Calculated properties

When TiZrBa₂O₆ (Fm3̄m, No. 225) is calculated with r2SCAN (remark: doubtful: the cell and its end members may not have kept one structure), the E_mix (ref. BaZrO₃ and BaTiO₃, both Pm3̄m) is -3.533 meV/atom.